When diethyl sulfide adsorbed on clean copper (111) surface (0.88 nm² cell) is calculated with rev-vdW-DF2//r²SCAN+rVV10 (remark: this method missed its lab check on desorption), the adsorption energy for molecular (undissociated) adsorption, negative if favourable is -0.95 eV.

We ran DFT (PBEsol) on ilmenite-type CaHfO3 (stress-free) (remark: not checked against measurements; the ilmenite-type cell's phonons weren't tested) and found that its energy with the perovskite phase taken as zero is 128.2 meV per formula unit.

We ran ωB97M-V//ωB97X-D3(BJ) on GaClBr2⁻(g) → GaBr2⁻(g) + Cl(g) (remark: not checked against measurements) and found that its 0 K dissociation energy is 2.87 eV.

When an Ir(111) substrate with a pseudomorphic Mo coating is calculated with r²SCAN+rVV10, the lower principal epitaxial strain with respect to its own bcc (110) (positive = tensile) is -13.8 %, the first principal misfit strain (the higher of the two), film vs own bcc (110), positive for stretching is 5.6 % and the pseudomorphic biaxial strain against an fcc (111) layer at unchanged atomic volume (positive if stretched) is -3.2 %.

When the reaction Si-CH3 + H2S → Si-SH + CH4 of one molecule with one Si-CH3 bond in Si27C18O45H54 supercell representing low-k OSG (SiCOH) with 2 terminal methyls per 3 Si (at one 1.84 Å bond picked for a low transition state, with the attacked Si bonded to 3 O and 1 C, and the leaving C to 3 H and 1 Si at angles of 109°, 112° and 112° to the bond) is calculated with r²SCAN+rVV10 (remark: barely checked against measurements; the glass is a bond-switching model; probably about 0.2 eV too low, to judge by coupled cluster on molecules), the transition-state energy relative to the gas-phase molecule and pristine glass is 2.02 eV and the ΔE‡ relative to the molecule's lowest minimum beside the bond is 2.28 eV.

When a C atom (bonded to H, C and N; one of 2 alike) of intact adsorbed 1,3-dimethylimidazol-2-ylidene on hydroxylated m-HfO2(-111) with terminal and bridging OH coverages of 2.3 and 2.3 nm⁻² (coverage 0.76 per nm²) is calculated with HSE06 ΔSCF on r²SCAN+rVV10 geometries (remark: not checked against measurements), the core-level C 1s binding-energy shift (relative to C bonded to H, C and N in gaseous IMe) is 0.42 eV.

When the gas-phase reaction Cd(NEt2)2 → Cd(NEt2) + NEt2 is calculated with r²SCAN-D4//PBE0-D3(BJ) (remark: not checked against measurements), the bond dissociation energy at 298 K (as an enthalpy) is 201.0 kJ/mol.

When tricarbonyl(trimethylenemethane)ruthenium adsorbed on a full inhibitor layer of bis(dimethylamino)dimethylsilane (bound by SiMe2(NMe2)2 + H* → SiC4H12N* + C2H7N; 1.9 per nm²), less one molecule per cell, on amorphous RuO2 film on Ru(0001) bearing 3.8 OH/nm² (model of the native oxide on Ru) (1.57 nm² cell) is calculated with optB88-vdW//r²SCAN+rVV10 (remark: not checked against measurements; its electronic state is in doubt; one patch of a glass that a learned potential made), the adsorption energy for molecular (undissociated) adsorption, negative if favourable is -0.99 eV.